Computed values

AlPt2ZrCa [I-4m2, #119] by mBEEF -> calculated energy gap 0.00 eV
Ru2CaP2 [I4/mmm, #139], lattice parameters set to YbRu2P2 values by BEEF-vdW -> D(E) averaged from about 0.2 eV below to about 0.2 eV above E_F 0.287 states/eV per atom